| formula | symmetry | case | theory | remark | result |
|---|---|---|---|---|---|
| alpha-Al2O3 | R-3c | Ge on Al's site, charge -3, Ge relaxed off the site, no free-carrier scattering, 1e20 defects/cm³, 300 K, relaxation-time approximation | HSE06 (partly with r2SCAN force constants) + T-matrix and Boltzmann transport | the same calculation in r2SCAN missed its lab check on dopants that give free carriers; the defect's scattering is probably a little low; may not be converged in the phonon mesh | vibrational frequency below which modes carry 50% of the phonon heat flux 3.9 THz; mean free path below which phonons carry 50% of the heat 35 nm |
| Lu-substituted wurtzite AlN (16.7% cation-site substitution) | - | (0001) film at +3% biaxial strain, one quasi-random Al40Lu8N48 cell | r2SCAN+rVV10 | - | effective coordination number of Al 4.0; average first-shell bond length of Al 1.928 Å; effective coordination number of Lu 4.2; average first-shell bond length of Lu 2.188 Å; effective coordination number of N 3.8; average first-shell bond length of N 1.948 Å |
| wurtzite ZnO with Ca on 33.3% of the cation sites | - | stress-free, one quasi-random Zn32Ca16O48 cell, uniform polarization reversal through the layered hexagonal structure | HSE06 on r2SCAN+rVV10 geometries | - | calculated band gap (at the transition state) 3.2 eV |
| β-trisilicon tetranitride | - | C(N)-C(Si), charge -1, Cs symmetry | RPBE at r2SCAN's lattice | further local modes may be missing | C–C bond length at the defect 1.377 Å |
| V_Si near the 4H-SiC/SiO2 interface, SiO2 on both polar faces | - | 1.3 Å into the 4H-SiC from interface 2, the C face, (000-1), of 4H-SiC against SiO2, at a site bonded to 4 C | HSE06 | one site in one model; shallow levels aren't counted; the defect moves or rebonds away from this site | equilibrium defect charge at E_F − E_V = 0, referenced to the 4H-SiC valence band 2 e; stable charge state for E_F at the 4H-SiC conduction band minimum -1 e |
| gas-phase reaction WF2 → WF + F | - | - | r2SCAN-D4//PBE0-D3(BJ) | spin-orbit coupling is treated only roughly; a ground state's spin is unsure | bond strength as the dissociation enthalpy at T = 298 K 556.4 kJ/mol |
| wurtzite AlN with Mg on 16.7% of the cation sites and Ta on 8.33% of the cation sites | - | (0001) film at +2% biaxial strain, one quasi-random Al36Mg8Ta4N48 cell, uniform polarization reversal through the layered hexagonal structure | LDA | the same calculation in r2SCAN+rVV10 missed its lab check; real films switch at far lower fields | intrinsic switching field from the maximum slope of the energy path, forward 17.0 MV/cm; E_c,int from the path's maximum slope, backward direction 15.4 MV/cm |
| hydroxylated m-ZrO2(-111) with 4.5 bridging OH/nm² | - | reaction O-[C3H9Si]* + HfCl4 → O-HfCl3* + [C3H9Si]Cl at a full inhibitor layer of (dimethylamino)trimethylsilane (bound by SiMe3(NMe2) + H* → SiC3H9* + C2H7N; 3.0 per nm²), 1.33 nm² cell | rev-vdW-DF2//r2SCAN+rVV10 | not checked against measurements; the top may be a constrained point on the way into the layer | ΔE‡ relative to the separated reactants 0.68 eV |
| Hf0.5Zr0.5O2 (Pca2₁) | - | (111) film at +3% biaxial strain, one quasi-random Hf16Zr16O64 cell, uniform polarization reversal through the tetragonal structure | PBEsol | the same calculation in r2SCAN+rVV10 missed its lab check; the tetragonal structure is no minimum here, so the path may pass by others; real films switch at far lower fields | intrinsic switching field from the maximum slope of the energy path, forward 6.9 MV/cm; E_c,int from the path's maximum slope, backward direction 6.6 MV/cm |
| ScCu2 | I4/mmm | - | r²SCAN | not checked against measurements | Sc s contribution to the projected density of states at the Fermi level 7 %; Sc p-state weight in the summed PDOS at E_F 5 %; Sc d-state weight in the summed PDOS at E_F 48 %; Cu s contribution to the projected density of states at the Fermi level 7 %; Cu p-state weight in the summed PDOS at E_F 23 %; Cu d-state weight in the summed PDOS at E_F 10 % |
| reaction 5/2 Mo3Si(s) + Si2H6(g) → 3/2 Mo5Si3(s) + 3 H2(g) | - | - | optB88-vdW//rev-vdW-DF2 | not checked against measurements | reaction energy (electronic) -1.65 eV; thermodynamic driving force as ΔG of reaction at 200 °C, each gas at 1 bar -2.66 eV; thermodynamic driving force as ΔG of reaction at 300 °C, each gas at 1 bar -2.85 eV; thermodynamic driving force as ΔG of reaction at 400 °C, each gas at 1 bar -3.04 eV |
| bare Mo(110) | - | reaction [C2H5O]* + HfCl4 → Cl* + [C2H5O]HfCl3 at a full inhibitor layer of ethanol (bound by EtOH → C2H5O* + ½ H2; 5.9 per nm²), less one molecule per cell,, 1.54 nm² cell | rev-vdW-DF2//r2SCAN+rVV10 | not checked against measurements; the reference layer relaxed to a lower form | reaction energy from the separated reactants to the adsorbed products -0.87 eV; ΔE_r for non-interacting reactants going to non-interacting products 0.14 eV |